DFT results

wurtzite AlN [P63mc], N on Al's site, net spin 1 μB at charge -3 and 0 μB at charge -4, in a metastable form at charge -3 by hybrid DFT (HSE06) (remark: an unsure charge correction) -> mass-weighted displacement ΔQ between the charge states (-3/-4) 4.91 amu^½ Å, largest displacement of an atom between the charge states (-3/-4) 0.83 Å
anatase TiO$_{2}$ supercell of 8 formula units with 2 Ti replaced by In and 2 Li added interstitially, lowest arrangement found, stress-free by DFT (LDA) (remark: the same calculation in r2SCAN+rVV10 missed its lab check; these methods wrongly put other TiO2 phases below rutile) -> energy relative to the rutile phase 41.9 meV per formula unit